Simulation summary

compound  symmetry  theory  mean distance from Ag to its 2 nearest neighbours [Å]  mean distance from Au to its 2 nearest neighbours [Å]
monoclinic AgAuAs2O6  C2/c  DFT-PBE  2.234  2.013